Computed values

Task: estimate the r2SCAN meta-GGA result for CaMg₆La (P6̄m2).
Answer: enthalpy of formation -0.1 eV/atom

Task: estimate the r2SCAN meta-GGA result for BaLa₂PbO₆ (R3̄).
Answer: enthalpy of formation -2.7 eV/atom